Calculated properties

Task: estimate the r2SCAN result for Y2Pt4Al3Si (P-4m2).
Answer: shear modulus 51.7 GPa, E 139 GPa, Poisson's ratio 0.34, volumetric mass density 9.92 g/cm^3, bulk modulus (K) 148 GPa and A_U 0.24